Calculated properties

crystal & case & functional & remark & energy change on moving the impurity from the main interface site to a substitutional site in the silicon interior [eV] & E(Si site, 3rd atomic layer of Si) − E(main interface site) [eV] & substitutional impurity energy in the second atomic plane of silicon, referenced to the principal interface site [eV] & energy of the substitutional solute in the first atomic layer on the Si side, relative to the primary interface site [eV] & ΔE (substituting for Si in bulk NiSi$_{2}$, relative to the main interface site) [eV] \\
\hline
Te in place of Si at the interface of NiSi2(110) on Si(110) & 1.59×10¹⁴ per cm² & HSE06 & an idealized interface; the same calculation in r2SCAN failed its lab check & 1.36 & 0.99 & 0.18 & 0.00 & 1.55 \\